Computed values

the reaction Co(CO)3* → Co(CO)2* + CO* on Si-terminated CoSi2(111) precovered with 2.7 Co per nm² (1.12 nm² cell) was studied in harmonic transition-state theory on optB88-vdW//rev-vdW-DF2 (remark: the same calculation in rev-vdW-DF2 missed its lab check on clean surfaces' barriers; the program warned about an electronic state), where its log10 of the reverse rate constant in s⁻¹ at 300 °C, per site at unit coverages equals 9.8.
N on O's site next to P on Si's site in HfSiO4 (I41/amd) (in its lowest form at each charge) was studied in r2SCAN (remark: not checked against measurements), where its lowest diagonal component of the elastic dipole tensor in its principal axes, for charge state -2 and a Fermi level at the valence band edge (positive if it swells the crystal) equals 8.7 eV, its elastic dipole tensor, middle principal component, q = -2, EF at VBM, positive if the defect expands the lattice equals 9.5 eV and its highest principal component of the elastic dipole tensor, P_max (charge state -2, Fermi level at the valence band maximum, positive for expansion of the host) equals 22.2 eV.
Within r²SCAN+rVV10, one CO2 molecule on free-standing monolayer h-BN with a triangular 16-atom hole (ten B and six N) whose 12 rim atoms are replaced by O (the relaxed defect's two sides differ, and one is called the upper) (remark: r2SCAN+rVV10 missed its lab check on the few such cases measured) is found to have an adsorption energy (in its physisorption well on the way in from above, negative if bound) of -0.293 eV.
Within DD-PBE0 on HSE06 geometries, a N–Cu defect pair (N_O–Cuᵢ) in monoclinic HfO₂ (No. 14) (charge -1, spin 1/2, on the O site with 4 Hf at a mean 2.20 Å, about C1 symmetry, nucleus: Hf with 7 O at 2.03 to 2.29 Å, 4.3 Å from the atom with the most spin) (remark: hardly checked against measurements for such a metal; this charge is never the stable one; the orbital term is left out, and may be large; the isotropic part lacks core polarization) is found to have an A_iso(¹⁷⁷Hf) of 39.7 MHz and a dipolar ¹⁷⁷Hf hyperfine coupling constant T (A∥ = a_iso + 2T) of 1.25 MHz.
EtOH adsorbed on GaN(0001), with three Cl for every four top Ga atoms (molecularly adsorbed at 0.95 per nm²) was studied in r²SCAN+rVV10 (remark: the slab has an unscreened polarization field; a bond of the surface opens), where its net Bader charge of the adsorbate equals 0.05 e and its adsorption-induced vacuum level shift equals -0.21 eV.
H in place of one Si atom in the top plane of the Mo/Si-terminated tetragonal MoSi2(110) surface (H sits at the side of the vacancy, whose formation is included) was studied in rev-vdW-DF2, where its height of the hydrogen atom over the uppermost atoms of the pristine surface equals 1.19 angstrom, its off-site displacement of H equals 2.32 angstrom, its H–Si NN distance equals 1.76 angstrom, its H–Mo NN distance equals 1.88 angstrom, its Bader charge on H equals -0.50 e and its max. host atom displacement equals 0.11 angstrom.
The band of the O-H stretch of OH bonded to two Al (one mode per cell) at the reacting site after the step O-H* + Ru(EtCp)2 → O-Ru(EtCp)* + EtCpH on hydroxylated α-Al₂O₃(0001) with a bridging OH density of 15.3 nm⁻² (cell area 1.4 nm²) was studied in rev-vdW-DF2 (remark: the product may have lower forms), where its average length of the bonds undergoing the stretching vibration equals 0.972 angstrom.
The reaction O-InMe2* + H → O-InMe* + CH4 (ligand's removal by a hydrogen atom; following O-H* + InMe3 → O-InMe2* + CH4; the grafted In is bonded to one O and one OH of the surface) on α-cristobalite SiO₂(101) slab with 4.9 single Si–OH groups per square nanometer of surface (1.63 nm² supercell) was studied in HSE06-D3(BJ)//r²SCAN+rVV10 (remark: not checked against measurements; an electron probably moves, or a bond changes, on adsorption; the surface has already gained unpaired spins), where its pre-reaction adsorption energy (negative = energetically favorable) equals -0.30 eV.